{"compound": "organosilicate glass (SiCOH) with 25% of its bridges as Si-CH2-Si (Si32C16O48H32 model)", "system": "reaction Si-O + HF → Si-F + H-O of one molecule with one Si-O bond, at one 1.63 Å bond picked as typical, with the attacked Si bonded to 4 O, and the leaving O to 2 Si at an angle of 144° to the bond", "method": "transition-state theory on r2SCAN+rVV10", "remark": "not checked against measurements; the glass is a bond-switching model; may be several orders of magnitude too high; the highest of 2 saddles; rough, as the saddle's unstable mode wasn't resolved; no tunnelling or back reaction", "log10 of the first-order rate constant in s⁻¹ at 25 °C for a molecule adjacent to the bond": -14.7, "log10 of the number of reactions per bond per second at 25 °C when equilibrated with the gas at 1 bar": -14.7}
{"compound": "upward diffusion of subsurface carbon at the Al/Sc-terminated (111) facet of Al3Sc", "system": "1.1 C atoms/nm², from its most stable site up to 2.15 Å deep to that on the surface", "method": "RPBE + harmonic transition-state theory on rescaled rev-vdW-DF2 geometries and vibrations", "remark": "not checked against measurements", "decimal logarithm of the rate constant k in reciprocal seconds at 200 °C": 1.1, "decimal logarithm of the rate constant k in reciprocal seconds at 300 °C": 3.2, "decimal logarithm of the rate constant k in reciprocal seconds at 400 °C": 4.7}